DFT results

Compound; Symmetry; System; Theory; Result
orthorhombic Sr₂LuInTe₄; Imma; C2/m order with 46% unlike pairs; GGA-PBEsol; cell volume per atom 33.2 Å3/atom
monoclinic C₃₈H₂₂; P2₁/c; -; r2SCAN+rVV10; calculated VBM–CBM gap 1.47 eV
triclinic ordered CoPTe₀.₆₂₅Se₀.₃₇₅; P1; -3% biaxial strain in the (001) plane; GGA-PBEsol; "harmonic average of the effective mass of holes over crystal directions 0.353 m0; strain energy 34.10 meV per atom; average in-plane stress (tensile positive) -12.41 GPa"
monoclinic Ca₂Co₃PdGe₂P₂; C2; -; LDA; "near-Fermi-level density of states (DOS, window half-width ≈ 0.2 eV) 0.710 states/eV per atom; spin polarization near the Fermi level 5.31 %; maximum local spin moment 0.513 μ_B"
tetragonal La₂TiN₂Se₂; I4/mmm; -; PET-OMat-S+D3(BJ) (machine-learned potential); cell volume per atom 18.3 Å3/atom
MgZr2Pt9; P4/mmm; -; HISS; near-Fermi-level density of states (DOS, window half-width ≈ 0.4 eV) 0.396 states/eV per atom
monoclinic Cu₄CdSn; C2/m; -; GGA-PBEsol; cell volume per atom 14.5 Å3/atom
tetragonal La₂HfRh₄Ge₃; P-4m2; -; MACE-MPA-0 (machine-learned potential); bulk elastic modulus 115 GPa
monoclinic C₆H₁₅N₃O₇; P2₁; -; GGA-PBEsol; calculated VBM–CBM gap 3.75 eV
CaPdO3; P63/mmc; at 12 GPa; HSE06; cell volume per atom 11.5 Å3/atom
rhombohedral cobalt metastannate; R-3; -3% uniaxial strain along [0001], other dimensions held; r²SCAN; calculated VBM–CBM gap 0.77 eV
hexagonal Nb₄TiC₃; P6₃/mmc; -; WC; near-Fermi-level density of states (DOS, window half-width ≈ 0.4 eV) 0.675 states/eV per atom